Simulation summary

When a Si dangling bond (backed by two Si and one Ge, a model of the Pb1 centre) near the interface of Si0.5Ge0.5(001)/SiO2 interface with Si0.5Ge0.5 pseudomorphically strained to Si (1.0 Å into the Si0.5Ge0.5 from interface 1, total charge 0, reaction: Si• + HCl → Si-Cl + H) is calculated with HSE06 + transition-state theory with a kT/h prefactor (remark: one path at one site in one model; a route with other bond changes is lower; not checked against measurements), the log10 of the zero-point-energy-corrected forward reaction frequency in Hz (s⁻¹) at 125 °C is -6.1, the log10 of the zero-point-energy-corrected forward reaction frequency in Hz (s⁻¹) at 400 °C is 1.9, the log10(k_rev/s⁻¹) with zero-point energy correction at 125 °C is 7.8 and the log10(k_rev/s⁻¹) with zero-point energy correction at 400 °C is 10.1.
We ran RPBE on diffusion of Ti within the plane of the Σ3 (111)/[1-10] symmetric tilt GB of FCC Al (remark: the same calculation in r2SCAN missed its lab check) and found that its ΔE_sub of Ti relative to the most stable Ti state there is 0.00 eV and its relative energy of the substitutional Ti–vacancy pair on Al sites, referenced to the most stable Ti state there is 0.51 eV.
When the reaction RhCl(CO)2* → Rh(CO)2* + Cl* on Rh(211) precovered with 10.3 B per nm² (1.07 nm² cell) is calculated with rev-vdW-DF2 (remark: this method missed its lab check on clean surfaces' barriers; it may split as it lands), the forward barrier Ea,fwd, referenced to the adsorbed reactant is 0.32 eV.
We ran rev-vdW-DF2//r²SCAN+rVV10 on the reaction H2 → H* + H* (dissociative adsorption) on bare cubic TaN(100), distorted (1.54 nm² cell) (remark: r2SCAN+rVV10 missed its lab check on barriers; its electronic state is in doubt; other bonds change too; the ideal slab's distortion is peculiar to this cell) and found that its Ea (relative to the adsorbed state) is 0.38 eV, its TS energy vs. separated reactants is 0.28 eV, its activation energy for the back reaction is 1.19 eV and its overall energy barrier (largest rise from any state to a later one) is 0.38 eV.
When the etch step (*N)2(*NH)Si(OH) + H2O(g) + H2O(g) → (*N)(*NH)Si(OH)2 + *NH + H2O(g) (H2O breaking the Si-N back bond (to *N), with a second H2O as the proton's relay) on β-Si3N4(0001) slab capped with 6.0 OH/nm² and 6.0 NH/nm² (1.50 nm² cell) is calculated with r²SCAN+rVV10 (remark: not checked against measurements; a better way to the gas may need less; the surface is metastable, as it has a lower form), the desorption energy of the gas-phase product is 0.47 eV.
We ran harmonic transition-state theory on optB88-vdW//rev-vdW-DF2 on *Ti(CH3)Cl3 + *SiCl3 → *Ti(CH3)Cl2 + *SiCl4 on the mixed Si/Ti-terminated Ti5Si3(0001) surface (remark: the same calculation in rev-vdW-DF2 missed its lab check on barriers; the program warned about an electronic state; the path may rise further; only an estimate, as no saddle converged) and found that its lg(kf/s⁻¹) at 200 °C, site-normalised, unit coverages is -22.0, its lg(kf/s⁻¹) at 300 °C, site-normalised, unit coverages is -15.5, its lg(kf/s⁻¹) at 400 °C, site-normalised, unit coverages is -11.0 and its log10(k_rev/s⁻¹) at 300 °C, per site at unit coverages is -11.7.
We ran r²SCAN+rVV10 on the etch step (*Ge)SiH2(OH) + HCl(g) → *GeH + SiH2Cl(OH)(g) (HCl breaking the last Si-Ge back bond) on H-covered Ge(111) with one adatom bound to each topmost Ge (1.25 nm² cell) (remark: its k-points omit Γ, so the gap may be too wide) and found that its highest occupied level of the slab relative to the vacuum level before reaction is -4.84 eV, its LUMO level of the slab before the etch step (E_vac = 0) is -3.36 eV and its slab HOMO energy vs. vacuum after reaction, with any gas-phase product removed is -4.69 eV.
When CH3CHOH on Me-amd-precovered Ir(111) (2.5 Me-amd/nm²) (1.61 nm² cell, Me-amd: N,N'-dimethylacetamidinate) is calculated with r²SCAN+rVV10//rev-vdW-DF2 (remark: the same calculation in rev-vdW-DF2 missed its lab check on clean surfaces; the clean surface's cell may differ in width), the weakening of adsorption relative to the clean surface (positive if weaker) is 0.30 eV.